| Compound | System | Theory | Result |
|---|---|---|---|
| the first intermediate in the aqueous cleavage of the Si-N bond of SiF3-N(SiH3)2 (a cluster model of silicon nitride) by water | 2 further explicit waters, in pure water, associative path; at this point: adduct | B3LYP-D4/C-PCM | length of the Si–N bond to the leaving group 1.733 Å; new Si–O bond length 1.734 Å; angle of the new bond relative to the bond to the leaving group 123 ° |
| the third intermediate in the aqueous cleavage of the Si-N bond of Si(NHSiH3)(OH)2-NHSiH3 (a cluster model of silicon nitride) by HF2⁻ | 3 further explicit waters, etchant at 1 mol/L, associative path; at this point: adduct | B3LYP-D4/C-PCM | length of the Si–N bond to the leaving group 2.044 Å; new Si–F bond length 1.710 Å; angle of the new bond relative to the bond to the leaving group 177 ° |
| reactant complex of the gas-phase reaction Ru(cyclo[CHCHCHCHN])(EtCp) + Si(OH)3(Si(OH)3) → Ru(Si(OH)3)(EtCp) + Si(OH)3(cyclo[NCHCHCHCH]) | singlet; second reactant: a molecular model of an oxygen vacancy, which is an Si-Si bond; surface modeled: silica | ωB97X-D3(BJ) | r(Si–N) for the bond made in the reaction 3.61 Å; MBO of the Si–N bond that forms in the reaction 0.00 |
| the first transition state in the aqueous cleavage of the Si-N bond of Si(NH2)3-NH2 (a cluster model of silicon nitride) by OH⁻ | 6 further explicit waters, etchant at 1 mol/L, associative path; at this point: Si-O forms | B3LYP-D4/C-PCM | length of the Si–N bond to the leaving group 1.767 Å; abs(ν_imag) 107 1/cm; d(Si–O) of the forming bond 2.557 Å; bond angle between the attacking and departing groups 178 ° |
| second transition state in the aqueous acid hydrolysis of the Si-N bond of SiF₃-NHBH₂ (a cluster model of SiBN) by H₃O⁺ | 3 further explicit waters, etchant at 1 mol/L, associative path; at this point: Si-O forms | B3LYP-D4/C-PCM | length of the Si–N bond to the leaving group 1.732 Å; abs(ν_imag) 79 1/cm; d(Si–O) of the forming bond 3.077 Å; bond angle between the attacking and departing groups 180 ° |
| the second transition state in the aqueous cleavage of the Si-N bond of Si(OSi(OH)3)(OH)2-NHSiH3 (a cluster model of nitride with silica on it) by HF with HCl | 3 further explicit waters, etchant at 1 mol/L, its parts already together, associative path; at this point: Si-N breaks | B3LYP-D4/C-PCM | length of the Si–N bond to the leaving group 2.473 Å; abs(ν_imag) 137 1/cm |
| gas-phase ligand exchange SiH2I2 + Al(N(CH3)2)3 → SiHI2N(CH3)2 + AlH(N(CH3)2)2 | - | ωB97X-D3(BJ) | r(Si–N) for the bond formed in the first product 1.70 Å; BO_Mayer(Si–N) of the new bond in product 1 1.25; net atomic charge of Si in the first product by Hirshfeld partitioning 0.29 e; length of the new aluminum–hydrogen bond in the second reaction product 1.58 Å; Mayer bond order (MBO) of the newly formed Al–H bond in the second product 0.98; Hirshfeld (stockholder) charge on the second product's Al atom 0.53 e |